Calculated properties

PtCoNi4 [Pmmm], on the lattice of MnCoNi4 / r²SCAN / DOS within ~0.2 eV of EF: 0.959 states/eV per atom / spin polarization around the Fermi energy: -68.21 % / largest single-site spin moment (m_max): 2.008 μB